- ordered NbTe₀.₅Se₁.₅ (P3m1): HSE max abs(m) in Nb atomic spheres 0.61 μB
- NiAlSi (Pnma): r²SCAN ε2^inter(3 eV) 21, ε2^inter(5 eV) 9.6
- Ti₂CoCu (P4/mmm): r²SCAN number of 3d electrons per titanium atom in filled states 3.0, centroid of the occupied Ti 3d PDOS (EF = 0) -2.04 eV, number of 3d electrons per cobalt atom in filled states 7.7, centroid of the occupied Co 3d PDOS (EF = 0) -2.78 eV, number of 3d electrons per copper atom in filled states 9.6, centroid of the occupied Cu 3d PDOS (EF = 0) -3.54 eV
- Nb2Ni3Se8 (Pbam): r²SCAN V/N 22 Å³/atom